First-principles data

ordered In$_{0.375}$Al$_{0.625}$P (R3m), Si substitutional on P (SiP) (site 1 of 8), substituted fraction x = 1/24 / r²SCAN / ΔE$_{sub}$ 2.24 eV
ordered InSe$_{0.5}$S$_{0.5}$ (P6$_{3}$mc), Al substitutional on In (AlIn) (site 1 of 4), substituted fraction x = 1/24 / rVV10 / ΔE$_{sub}$ -0.57 eV
TaIr (Pmma), Sc substituting for Ta (site 2 of 2), 1 in 12 / HSE06 / ΔE$_{sub}$ -0.24 eV
AlCuSSe (I2$_{1}$2$_{1}$2$_{1}$), Ga substitutional on Al (GaAl), substituted fraction x = 1/8 / PBEsol / ΔE$_{sub}$ 0.74 eV
BaLiSb (P6$_{3}$/mmc), Na substitutional on Li (NaLi), substituted fraction x = 1/8 / rSCAN (remark: doubtful: it includes the strain energy of another functional's geometry) / ΔE$_{sub}$ 0.48 eV
Cr$_{2}$Ti (Fd$\bar{3}$m), La substitutional on Ti (LaTi), substituted fraction x = 1/8 / r²SCAN / ΔE$_{sub}$ 3.84 eV
wurtzite-stannite copper zinc germanium sulfide (Pmn2$_{1}$), Ag substitutional on Cu (AgCu), substituted fraction x = 1/8 / r²SCAN / ΔE$_{sub}$ 0.53 eV
scheelite hafnium germanate, Cu substitutional on Hf (CuHf), substituted fraction x = 1/8 / r²SCAN / ΔE$_{sub}$ 13.31 eV
Mg2Zn5O7 (C2/m), Al substituting for Zn (site 1 of 3), 1 in 15 / r2SCAN+D3(BJ) (remark: doubtful) / ΔE$_{sub}$ -1.63 eV
IrZrHf$_{2}$N (Cmcm), Ru substitutional on Ir (RuIr), substituted fraction x = 1/6 / r2SCAN+SOC / ΔE$_{sub}$ 0.97 eV
Ca$_{4}$AsBiO (I4mm), N substitutional on O (NO), substituted fraction x = 1/5 / r²SCAN / ΔE$_{sub}$ 4.84 eV
Pt2Te3 (R-3m), Sb substituting for Pt (next to 3 Pt and 3 Te), 1 in 16 / r2SCAN+D3(BJ) / ΔE$_{sub}$ 1.33 eV
rock-salt manganese mononitride (Fm$\bar{3}$m), Ag substitutional on Mn (AgMn), substituted fraction x = 1/16 / SCAN+rVV10 (remark: not the ground state; doubtful: it includes the strain energy of another functional's geometry) / ΔE$_{sub}$ 3.93 eV
AgYSrSe$_{3}$ (Cmcm), P substitutional on Se (PSe) (5-fold site), substituted fraction x = 1/18 / r2SCAN+D3(BJ)-ATM+SOC (remark: doubtful: it includes the strain energy of another functional's geometry) / ΔE$_{sub}$ 2.60 eV
Al$_{2}$Ga$_{4}$P$_{3}$As$_{3}$ (Pm), Pb substitutional on Al (PbAl) (next to 2 As and 2 P), substituted fraction x = 1/4 / r2SCAN+rVV10 / ΔE$_{sub}$ 2.55 eV
SnTi$_{2}$ (P6$_{3}$/mmc), Mg substitutional on Ti (MgTi) (11-fold site), substituted fraction x = 1/24 / PET-MAD-S 1.6 (machine-learned potential) / ΔE$_{sub}$ 1.04 eV
TaZr$_{2}$HfSe$_{8}$ (C2/m), Cl substitutional on Se (ClSe) (site 4 of 4), substituted fraction x = 1/16 / rVV10 / ΔE$_{sub}$ -0.85 eV
MnCo2Ge (Fm-3m), Pt substituting for Mn, 1 in 8 / r²SCAN / ΔE$_{sub}$ 1.13 eV
SnHf$_{3}$O$_{8}$ (P2), Ta substitutional on Hf (TaHf) (site 1 of 3), substituted fraction x = 1/6 / r2SCAN+D3(BJ) / ΔE$_{sub}$ 3.24 eV
cubic antiperovskite SnBa$_{3}$O, Si substitutional on Sn (SiSn), substituted fraction x = 1/7 / r²SCAN / ΔE$_{sub}$ 1.33 eV
Sc3ZnAl2 (P4/mmm), Li substituting for Zn, 1 in 4 / r2SCAN+D3(BJ)-ATM+SOC / ΔE$_{sub}$ 0.85 eV
SnGeSi$_{10}$ (Pmm2), Pb substitutional on Si (PbSi) (site 8 of 10), substituted fraction x = 1/20 / AM05 (remark: doubtful: it includes the strain energy of another functional's geometry) / ΔE$_{sub}$ 1.14 eV
Ni$_{9}$Mn$_{2}$Sb (P4/mmm), Si substitutional on Sb (SiSb), substituted fraction x = 1/4 / BEEF-vdW (remark: doubtful: it includes the strain energy of another functional's geometry) / ΔE$_{sub}$ -0.99 eV
InCoRhTi (I$\bar{4}$m2), Ni substitutional on Co (NiCo), substituted fraction x = 1/8 / PBEsol / ΔE$_{sub}$ -0.05 eV